formula, case, method, remark, initial-state O 1s binding-energy shift (relative to its element's mean in the defect-free film) [eV], initial-state O 1s binding-energy shift (relative to the same atom without the defect) [eV]
amorphous In-Ga-Zn oxide (In:Ga:Zn = 2:1:1), "O atom (bonded to 3 In; 3.44 Å from the defect) at an O vacancy (charge 0; the missing O was bonded to 1 In, 1 Ga and 1 Zn; nearest metals Ga at 1.5 Å, In at 1.9 Å, Zn at 2.5 Å, Ga at 3.4 Å and Zn at 3.5 Å)", r2SCAN, not checked against measurements; a learned potential made the glass; with the core hole its sign may differ, -0.61, -0.09